Computed values

At the r2SCAN molecular dynamics level, a recoiling Sb atom in Sb2Te3 (tetradymite structure, bonded to 6 Te, 140-atom cell at 0 K, at r2SCAN+rVV10's lattice, kicked along [-1 0.39 0.61 0.14], 19° from pointing at a bonded neighbour, on a line that passes 1.0 Å from the Te atom 2.8 Å ahead) (remark: not checked against measurements; the damage lies in a narrow window, as a stronger kick left none; from the kinematics of one head-on collision with a free atom) shows a minimum Xe ion energy to give the threshold recoil (for any lasting damage) of 19.7 eV and a minimum electron energy to give the threshold recoil (for any lasting damage) of 663 keV.
At the rev-vdW-DF2 level, the splitting of adsorbed CH2N into adsorbed HCN and one hydrogen adatom on Si-terminated Mo3Si(110) with silicon predeposited at an areal density of 17.7 atoms/nm² (in-plane cell area 1.35 nm²) (remark: this method missed its lab check on clean surfaces' barriers; the surface itself rearranges; the search may have missed a lower arrangement of the layer) shows an energy of the transition state less that on the clean surface, both relative to the gas of 0.27 eV.
According to DFT-PBEsol, diffusion of the pair of substitutional O and a vacancy on N sites along the Σ13 (31-40) twin boundary in WC-type TaN (remark: not checked against measurements) has a migration barrier (along [0001]) of 4.63 eV, a migration barrier (along [5-720]) of 5.82 eV, a migration barrier in the easiest direction minus the bulk's of 0.97 eV and a migration barrier in the easiest direction minus the bulk's, plus the segregation energy of -2.79 eV.
At the DFT-r2SCAN level, an O vacancy near the interface of monoclinic HfO2(001) on amorphous SiO2 (2.5 Å into the monoclinic HfO2 from interface 1) (remark: one site in one model; one charge is only metastable; the same calculation in HSE06 missed its lab check) shows a transition level above valence band of monoclinic HfO2 (-1/-2) of 4.69 eV.